Calculated properties

transition-state theory on r²SCAN+rVV10 predicts that bis(ethylcyclopentadienyl)ruthenium adsorbed on a full inhibitor layer of acetylacetone (enol) (bound by Hacac + OH* → C5H7O2* + H2O; 3.3 per nm²) on amorphous HfO2 with 6.7 OH per nm² (1.19 nm² cell, gas at 10 Pa) (remark: not checked against measurements; crowded by its periodic images; one patch of a glass that a learned potential made; with estimated vibrations) has a log10 of the equilibrium fractional coverage by the intact molecule, ignoring reactions (250 °C) of -7.3.
HSE06 hybrid DFT gives a Si dangling bond bonded to two O atoms and one Si atom near the interface between SiO2 and Si(111) (1.4 Å into the amorphous SiO2 from interface 1, total charge +1, reaction: Si-H + H on an anion → bare Si + H2) (remark: one path at one site in one model; this method missed its lab check) an energy of the transition state relative to the neutral dangling bond alone, H2 in the gas and a hole at the valence edge of Si of -0.18 eV and an energy of the final state relative to the neutral dangling bond alone, H2 in the gas and a hole at the valence edge of Si of -0.73 eV.
HSE06 hybrid DFT gives a boron substitutional on carbon in 3C-SiC (#216) (in its lowest form at each charge) (remark: the spin is unsure; not checked against measurements) a transition level above the valence band top at a hydrostatic volume change of -1.5% (+1/0) of 0.177 eV, a transition level above the valence band top at a hydrostatic volume change of +1.5% (+1/0) of 0.169 eV, a transition level above the valence band top at -2% biaxial strain in the (001) plane in the most favourable orientation (+1/0) of 0.179 eV and a transition level above the valence band top at +1% strain under uniaxial stress along [110] in the most favourable orientation (+1/0) of 0.152 eV.
optB88-vdW//r²SCAN+rVV10 predicts that ethanol adsorbed on amorphous Al2O3 with 7.2 OH per nm² (1.11 nm² cell) (remark: not checked against measurements; one patch of a glass that a learned potential made; the slab has a lower form) has a molecular adsorption energy (negative if bound) of -1.17 eV.
r²SCAN+rVV10 gives perovskite-phase SrTiO3 ((111) film at +1% biaxial strain, space group Cc) (remark: not checked against measurements) an effective coordination number of Ti of 5.8, a largest displacement of Ti from its ideal site of 0.10 Å and a largest displacement of O from its ideal site of 0.13 Å.
LAK + Landauer transport predicts that S in place of Ti at the (011) twin boundary in C54-phase TiSi2 (0.88 solute atoms per nm², with a the shortest axis and c the longest) (remark: the same calculation in r2SCAN missed its lab check on pure metals' clean boundaries; may not be converged) has a specific resistance added to the clean boundary's of 0.331 fΩ m², a specific resistance of 1.14 fΩ m², a mean electron reflection probability of 41.3 % and a Landauer conductance per area of 0.3611 ×10¹⁵ S/m².
r2SCAN meta-GGA predicts that amorphous In-Ga-Sn-Zn oxide (In:Ga:Sn:Zn = 2:1:1:2) (remark: a learned potential made the glass; not checked against measurements; sensitive to soft modes) has an ionic part of the static dielectric constant of 11.1.
ωB97M-V//r²SCAN+rVV10 predicts that PCl3 adsorbed on Si0.5Ge0.5(100)-(2×1), with one H on each dimer atom (coverage 0.82 per nm², intact) (remark: not checked against measurements; one random arrangement of the alloy) has an adsorption energy (negative if bound) of -0.41 eV.
r2SCAN meta-GGA predicts that the substitutional-interstitial Si-O pair (Si on the Al site) in Al (#225) (108-site supercell, 1.88 Å apart, sharing no host neighbours, O beside 3 Al) (remark: not checked against measurements) has a binding energy (positive if they attract) of -0.456 eV.
r²SCAN+rVV10 predicts that zinc blende Al0.75Sc0.25N doped with Ge on 12.5% of cation sites, charge-compensated by cation vacancies on 4.17% of cation sites (stress-free, one quasi-random Al28Sc12Ge6N48 cell) has a mean Bader charge of Al of 2.49 e, a mean Bader charge of Sc of 1.87 e, a mean Bader charge of Ge of 2.04 e and a mean Bader charge of N of -2.17 e.
HSE06 hybrid DFT predicts that Pca2₁ HfO2 with Ce on 6.25% of cation sites, the dopants filling neighbouring cation planes one after another along b (stress-free, Hf30Ce2O64 cell, single domain, axis 1 the long one and 3 along the polarization as counted from fluorite) (remark: not checked against measurements) has an elastic constant C11 of 367 GPa, an elastic constant C22 of 414 GPa, an elastic constant C33 of 405 GPa, an elastic constant C23 of 134 GPa, an elastic constant C13 of 107 GPa and an elastic constant C12 of 144 GPa.
scalar-relativistic r²SCAN predicts that an isolated system of one neutral sulfur atom and one neutral silver atom (lowest electronic state found, positive if the Ag end is positive) has a dipole moment (2 Å apart) of 3.77 D and a dipole moment (2.2 Å apart) of 4.12 D.